Calculated properties

[r2SCAN] NpSeO5, isolated sheet: maximum site-projected spin moment = 1.129 μB